Simulation summary

Formula	Symmetry	Case	Method	Remark	Result
Cs₃SrPb₂Cl₉	P3̄m1	-	AM05	doubtful: it includes the strain energy of another functional's geometry	enthalpy of formation -1.73 eV/atom
Rb₃Bi	P6₃/mmc	-	DFT-PBE	doubtful	mean density of states in a window of roughly ±0.2 eV centred on EF 0.084 states/eV per atom
HfSiC₂(112̄0)	R3m	8.2 Å slab	DFT-PBEsol	-	electron affinity (EA) 3.11 eV
MnCo₂ZnF₈	Pm	-	DFT-r2SCAN	-	computed bandgap energy 1.59 eV
La	I4/mmm	-	DFT-PBE	-	mean density of states in a window of roughly ±0.4 eV centred on EF 1.544 states/eV per atom
FeB-type TiSi	Pnma	-	PW91	-	mean density of states in a window of roughly ±0.4 eV centred on EF 0.429 states/eV per atom
B20 PtAl	P213	-	DFT-PBE	doubtful	mean density of states in a window of roughly ±0.2 eV centred on EF 0.180 states/eV per atom
RhPt	R-3m	(10-10) surface, 5.5 Å film	DFT-PBEsol	-	avg. NN distance rNN 2.612 Å; film thickness (nucleus to nucleus) 4.535 Å; minimum nearest-neighbour distance 2.579 Å
LiAu3	Pm-3m	(111) surface, 4.6 Å film	DFT-PBEsol	doubtful	mean density of states in a window of roughly ±0.2 eV centred on EF 0.202 states/eV per atom
LiTi₂O₄	I4₁/amd	-	DFT-PBE	-	unit cell dimension a 5.975 Å; cell length c 8.448 Å
ordered W₀.₅Mo₀.₅Se₀.₅Te₁.₅	P3m1	-	HSE06@PBE	-	computed widest band gap in the vicinity of the Fermi level 1.084 eV; computed gap between the highest occupied and lowest unoccupied levels 1.084 eV
SnGeSSe	Pmc21	sheet, 4 layers	DFT (LDA)	doubtful	ionization energy 4.78 eV